Simulation summary

Q: What does PBE give for ordered GaAs0.5Sb0.5 [P3m1, no. 156]?
A: The formation energy is -0.2 eV atom⁻¹.

Task: estimate the PBE+D3(BJ) result for Ag3LiS2 [Ibam] (remark: doubtful: it includes the strain energy of another functional's geometry).
Answer: formation energy -0.4 eV atom⁻¹

Q: What does r2SCAN give for Mn9Ag2IrN3 [P-3m1, no. 164] (remark: doubtful: it includes the strain energy of another functional's geometry)?
A: The formation energy is -0.4 eV atom⁻¹.

Q: What does optB88-vdW give for LiAg3Be4P4 [I4mm, no. 107] (remark: doubtful: it includes the strain energy of another functional's geometry)?
A: The formation energy is -0.2 eV atom⁻¹.

Task: estimate the SevenNet-l3i5 (machine-learned potential) result for ilmenite NaBiO3.
Answer: formation energy -1.2 eV atom⁻¹

Task: estimate the PBE result for Ga2AlBi3 [I-4m2, no. 119] (remark: doubtful: it includes the strain energy of another functional's geometry).
Answer: formation energy 0.0 eV atom⁻¹

Q: What does r2SCAN give for vacancy-ordered double perovskite Cs2SnCl6 (remark: doubtful: it includes the strain energy of another functional's geometry)?
A: The formation energy is -1.8 eV atom⁻¹.

Q: What does MACE-MPA-0+D3(BJ) (machine-learned potential) give for BaSrTi2O6 [Fm-3m, no. 225]?
A: The formation energy is -3.3 eV atom⁻¹.

Task: estimate the PBE result for In2AlGaO6 [Cm, no. 8] (remark: doubtful: it includes the strain energy of another functional's geometry).
Answer: formation energy -1.9 eV atom⁻¹

Q: What does LAK give for Mg3CoSi2O8 [Pmc2_1, no. 26] (remark: doubtful: it includes the strain energy of another functional's geometry)?
A: The formation energy is -2.9 eV atom⁻¹.

Q: What does LDA give for TaNbN2 [P-6m2] (remark: doubtful: it includes the strain energy of another functional's geometry)?
A: The formation energy is -1.8 eV atom⁻¹.

Task: estimate the LDA result for ordered Sc0.6Ga0.4N [I4/mmm, no. 139] (remark: doubtful: it includes the strain energy of another functional's geometry).
Answer: formation energy -1.5 eV atom⁻¹

Q: What does r2SCAN give for NaLi2Cu3Cl6 [P31m, no. 157] (remark: doubtful: it includes the strain energy of another functional's geometry)?
A: The formation energy is -1.3 eV atom⁻¹.

Task: estimate the PBEsol result for MoCrSi2 [P21].
Answer: formation energy -0.4 eV atom⁻¹

Q: What does MACE-MPA-0 (machine-learned potential) give for CrMoN2 [P3m1]?
A: The formation energy is -0.4 eV atom⁻¹.

Task: estimate the r2SCAN result for PtGe2 [Pnnm, no. 58] (remark: doubtful: it includes the strain energy of another functional's geometry).
Answer: formation energy -0.3 eV atom⁻¹

Q: What does PBEsol give for Mn2SbBi [P-6m2] (remark: doubtful: it includes the strain energy of another functional's geometry)?
A: The formation energy is 0.2 eV atom⁻¹.

Task: estimate the PBE result for ordered PtGe0.125Si0.875 [Pm, no. 6] (remark: doubtful: it includes the strain energy of another functional's geometry).
Answer: formation energy -0.6 eV atom⁻¹

Task: estimate the PBE+D3(BJ) result for NbMoS4 [C2/m, no. 12].
Answer: formation energy -1.1 eV atom⁻¹

Task: estimate the MACE-MPA-0 (machine-learned potential) result for ZnCd5S2Se4 [R3, no. 146].
Answer: formation energy -0.7 eV atom⁻¹

Task: estimate the LDA result for InGa2AlO6 [R3, no. 146].
Answer: formation energy -2.4 eV atom⁻¹

Task: estimate the PET-MAD-S 1.6 (machine-learned potential) result for MoAs2 [C2/m, no. 12].
Answer: formation energy -0.3 eV atom⁻¹

Task: estimate the MACE-MPA-0 (machine-learned potential) result for Li4H8O4Br3Cl [Pm, no. 6].
Answer: formation energy -1.4 eV atom⁻¹

Task: estimate the PBE+D2 result for Si2Sb3AsO14 [P3, no. 143] (remark: doubtful: it includes the strain energy of another functional's geometry).
Answer: formation energy -1.5 eV atom⁻¹